TiNb2 (Cmcm) by r2SCAN (remark: without LO-TO splitting) -> maximum zone-center phonon frequency (no LO-TO splitting) 213 1/cm
NbPt (P4/mmm) by r2SCAN -> crystallographic density Dx 14.80 g/cm^3, mean nearest-neighbor separation 2.804 Å, a 2.804 Å, unit cell dimension c 4.109 Å, mean distance between the platinum site and the 12 closest atoms 2.838 Å
AlGa3N2As2 (P3m1) by PBEsol -> average volume per atom 16.6 Å³/atom
NbRuRhGa (F-43m) by r2SCAN -> average volume per atom 14.8 Å³/atom
Al3PTe2 (I4/mmm) by HSE06 (remark: doubtful: it relaxed to a cell whose proportions differ from the given one's by over 8%) -> average volume per atom 23.4 Å³/atom
LaBiGa2O6 (Imm2) by WC -> calculated direct band gap 3.430 eV
LaLuV2O8 (I-4m2) by r²SCAN+rVV10 -> average volume per atom 13.8 Å³/atom
La6Sb2BiAs3 (C2) by HSE06 -> formation energy from the elements -1.61 eV per atom
V2Ta3 (R-3m) by PBEsol+DMFT -> calculated bandgap 0.00 eV
B7N6Sb (R3m) by PBEsol -> formation energy from the elements -0.73 eV per atom
In2AlGaS4 (P1), at the lattice parameters of In2AlGaSe4 by HSE06 -> calculated direct band gap 1.998 eV
AuAg2In (I4/mmm) by HSE06 -> lowest Γ-point phonon frequency excluding acoustic modes (imaginary reported as negative) 71.41 1/cm